formula, space group, case, theory, remark, result
TaWB, "Cmcm, #63", -, HSE06, -, mean atomic volume 12.8 A^3/atom
Bi4Se3O4, "Amm2, #38", "-3.6% biaxial strain in (010), no Poisson relaxation", r2SCAN, without LO-TO splitting, top zone-centre optical mode 440 cm^-1